crystal  symmetry  case  functional  remark  result
thortveitite-type scandium pyrogermanate  -  +1.5% (100) biaxial strain, out-of-plane dimension fixed  PBEsol  -  E(ε) − E(0) 5.344 meV/atom; average in-plane stress (σxx + σyy)/2 (tensile > 0) 4.487 GPa
γ-germanium telluride  -  +3% (001) biaxial strain, out-of-plane dimension fixed  r2SCAN+rVV10  -  E(ε) − E(0) 10.34 meV/atom; average in-plane stress (σxx + σyy)/2 (tensile > 0) 1.840 GPa
Pt8NiPd  P4/m  -0.8% biaxial strain in the (001) plane  HSE06  doubtful  E(ε) − E(0) 1.776 meV/atom; average in-plane stress (σxx + σyy)/2 (tensile > 0) -2.402 GPa
6H-silicon carbide  P63mc, #186  +1.6% (0001) biaxial strain  MEAM (force field)  -  E(ε) − E(0) 9.374 meV/atom; average in-plane stress (σxx + σyy)/2 (tensile > 0) 8.872 GPa
tantalum pentoxide  Cmmm, #65  +3.6% (100) biaxial strain, out-of-plane dimension fixed  r2SCAN+rVV10  -  E(ε) − E(0) 62.30 meV/atom; average in-plane stress (σxx + σyy)/2 (tensile > 0) 18.50 GPa
Ga3P2As  P3m1, #156  -1.5% (0001) biaxial strain  PBEsol  -  E(ε) − E(0) 5.875 meV/atom; average in-plane stress (σxx + σyy)/2 (tensile > 0) -2.927 GPa
MnPd5  P-62m  +2.25% shear strain between [1-100] and [11-20]  PET-OMat-S (machine-learned potential)  not the ground state  E(ε) − E(0) 1.272 meV/atom; shear stress component 1.172 GPa
Pd2AuIn4  C2/m  +4.5% shear strain between [010] and [001]  MACE-MPA-0 (machine-learned potential)  -  E(ε) − E(0) 3.310 meV/atom; shear stress component 1.045 GPa
Ni2ZrP2  I4/mmm, #139  +1% (100) biaxial strain  CHGNet 0.3.0 (machine-learned potential)  -  E(ε) − E(0) 1.279 meV/atom; average in-plane stress (σxx + σyy)/2 (tensile > 0) 1.559 GPa
Sr2TeI2  P-3m1, #164  -1% (0001) biaxial strain  rVV10  -  E(ε) − E(0) 0.926 meV/atom; average in-plane stress (σxx + σyy)/2 (tensile > 0) -0.356 GPa
Ca3AlGa2Si2NbO14  C2, #5  +1% [100] uniaxial strain, lateral dimensions fixed  PET-MAD-S 1.6 (machine-learned potential)  -  E(ε) − E(0) 0.584 meV/atom; σ_uniaxial (tensile > 0) 1.533 GPa
Sr2LiNa3O4  Cm, #8  +1% (100) biaxial strain  MACE-MPA-0+D3(BJ) (machine-learned potential)  -  E(ε) − E(0) 1.107 meV/atom; average in-plane stress (σxx + σyy)/2 (tensile > 0) 1.198 GPa
rock-salt zirconium nitride  Fm-3m, #225  uniaxially strained by +1.5% along [111]  PET-OMAD-S (machine-learned potential)  -  E(ε) − E(0) 1.932 meV/atom; σ_uniaxial (tensile > 0) 3.482 GPa
chalcopyrite CuGaS2  I-42d  -1.5% biaxial strain in the (001) plane  r2SCAN  -  E(ε) − E(0) 2.776 meV/atom; average in-plane stress (σxx + σyy)/2 (tensile > 0) -1.625 GPa
CN  Pnnm, #58  uniaxially strained by +1% along [010]  r2SCAN  -  E(ε) − E(0) 0.914 meV/atom; σ_uniaxial (tensile > 0) 4.724 GPa
Sr3SSe2  P-3m1, #164  uniaxially strained by +1% along [1-100]  r2SCAN  -  E(ε) − E(0) 0.640 meV/atom; σ_uniaxial (tensile > 0) 0.692 GPa
TiFeCoSi  F-43m  +1.5% biaxial strain in the (001) plane  MACE-MPA-0 (machine-learned potential)  -  E(ε) − E(0) 6.313 meV/atom; average in-plane stress (σxx + σyy)/2 (tensile > 0) 5.777 GPa
In3AlP4  P-43m, #215  uniaxially strained by -1% along [111]  PBEsol  -  E(ε) − E(0) 0.859 meV/atom; σ_uniaxial (tensile > 0) -1.142 GPa
Y2ScPt6Pd3  C2/m  -1.5% biaxial strain in the (010) plane  PET-MAD-S 1.6 (machine-learned potential)  -  E(ε) − E(0) 5.736 meV/atom; average in-plane stress (σxx + σyy)/2 (tensile > 0) -3.713 GPa
aluminum nitride  R3m, #160  uniaxially strained by +0.8% along [0001]  r2SCAN  -  E(ε) − E(0) 0.846 meV/atom; σ_uniaxial (tensile > 0) 3.353 GPa
ZrAl3-type Pd3In  I4/mmm  -2% biaxial strain in the (100) plane  OFR2  -  E(ε) − E(0) 8.441 meV/atom; average in-plane stress (σxx + σyy)/2 (tensile > 0) -4.545 GPa
Ga2Se2Te  I41md, #109  +4.5% (100) biaxial strain, out-of-plane dimension fixed  PET-OMat-S (machine-learned potential)  -  E(ε) − E(0) 17.00 meV/atom; average in-plane stress (σxx + σyy)/2 (tensile > 0) 1.878 GPa
NbFr2SeCl5  I4mm, #107  uniaxially strained by -3% along [001]  r2SCAN  -  E(ε) − E(0) 1.084 meV/atom; σ_uniaxial (tensile > 0) -0.322 GPa
Li2TlGaTe4  I-4  -1% uniaxial strain along [001]  PBEsol+D3(BJ)  -  E(ε) − E(0) 0.178 meV/atom; σ_uniaxial (tensile > 0) -0.179 GPa